Simulation summary

We ran optB88-vdW on In_Au in AuBaGe [P6₃/mmc] (on 1 of 8 sublattice sites) (remark: doubtful: it includes the strain energy of another functional's geometry) and found that its energy of substitution is 0.2 eV.

When Cl_S (site 3 of 4) in Zn₃Hg₂S₄Se [Cm] (on 1 of 20 sublattice sites) is calculated with HSE06 hybrid DFT, the energy of substitution is 0.6 eV.

We ran SevenNet-l3i5 (machine-learned potential) on P_O (5-fold site) in ZrCa₂O₄ [Pbam] (on 1 of 16 sublattice sites) and found that its energy of substitution is 6.7 eV.

We ran SevenNet-0 (machine-learned potential) on Co_Ni in Ni₆Ca₂GeC [R3̄m] (on 1 of 24 sublattice sites) and found that its energy of substitution is 0.4 eV.

We ran DFT (PBEsol) on Sc_Cu (site 2 of 2) in kesterite-type ZnCu₂GeTe₄ (on 1 of 8 sublattice sites) and found that its energy of substitution is -1.1 eV.

When In_Mg in CuYMg [Pbcm] (on 1 of 8 sublattice sites) is calculated with HSE06 hybrid DFT, the energy of substitution is -0.8 eV.

When Ta_Ni in L12 FeNi₃ (on 1 of 24 sublattice sites) is calculated with r2SCAN meta-GGA, the energy of substitution is 0.8 eV.

We ran HSE06 hybrid DFT on Mg_W in MoPt2-type Pt₂W (on 1 of 9 sublattice sites) and found that its energy of substitution is -0.7 eV.

We ran OFR2 on Mg substituting for Mo in β-MoB2 [R-3m] (1 in 8) (remark: doubtful: it includes the strain energy of another functional's geometry) and found that its energy of substitution is 1.5 eV.

We ran OFR2 on In_Au (site 2 of 3) in SnGa₃Au₄Ba₂ [C222] (on 1 of 12 sublattice sites) (remark: doubtful: it includes the strain energy of another functional's geometry) and found that its energy of substitution is 0.3 eV.

When Ge substituting for W (5-fold site) in La2W2O9 [P-1] (1 in 4) is calculated with r2SCAN+rVV10 (remark: doubtful: it includes the strain energy of another functional's geometry), the energy of substitution is 6.2 eV.

When Ti_Mn in Ni₂CoMn [P4/mmm] (on 1 of 8 sublattice sites) is calculated with PET-OMat-S (machine-learned potential), the energy of substitution is -1.2 eV.